Compound & Symmetry & System & measured & Theory & Remark & Result \\
\hline
Co₂AgCu₂ & No. 166 & - & - & PET-OMat-S (machine-learned potential) & - & volume 12.7 Å³/atom \\
InCr₃O₆ & No. 146 & - & - & PBE+U & - & net spin moment 0.90 μB/atom \\
Ge₂Bi₂SeTe₄ & No. 8 & +1% (001) biaxial strain & - & PBEsol & - & volume 30.8 Å³/atom \\
Si₇C & No. 156 & -1.6% uniaxial strain parallel to [112̄0] & - & PET-MAD-S 1.6 (machine-learned potential) & - & strain energy per atom 2.110 meV/atom; longitudinal stress in uniaxial tension (+) or compression (−) -2.408 GPa \\
MgHgS₂ & No. 160 & - & - & PBEsol & - & formation enthalpy -0.79 eV atom⁻¹ \\
aluminate sodalite Cd₄Al₆O₁₂S & - & - & - & PW91 & doubtful: it includes the strain energy of another functional's geometry & formation enthalpy -2.35 eV atom⁻¹ \\
germanium & - & - & highest zone-centre phonon 301 cm⁻¹ (diamond type, Raman scattering) & PBEsol & without LO-TO splitting & ω_max(Γ) 286 cm-1 \\
delta-tungsten mononitride & No. 187 & +3.6% uniaxial strain parallel to [11̄00] & - & PBEsol & without LO-TO splitting & ω_max(Γ) 482 cm-1 \\
CoCuSn2 & P-3m1 & -1.6% biaxial strain in the (11-20) plane & - & PBE & - & volume 18.3 Å³/atom \\
HfZr₂TiO₈ & No. 111 & -1.5% (001) biaxial strain & - & PBE & - & theoretical direct gap Eg,dir 3.426 eV \\
Zn2SSe & P3m1 & +1% biaxial strain in the (0001) plane & - & HSE06@PBE & - & theoretical direct gap Eg,dir 2.383 eV \\
HfSSe & No. 8 & - & - & PET-OMat-S (machine-learned potential) & - & formation enthalpy -1.45 eV atom⁻¹ \\